Calculated properties

Sn2SO, two-dimensional (2D) nanosheet by SevenNet-0 (machine-learned potential) (remark: doubtful: the cell and its end members may not have kept one structure) => ΔE_mix vs. isostructural 2D SnO and 2D SnS 109.5 meV/atom
Sn4SO3, two-dimensional (2D) nanosheet by PBEsol (remark: doubtful: the cell and its end members may not have kept one structure) => ΔE_mix vs. isostructural 2D SnO and 2D SnS 107.4 meV/atom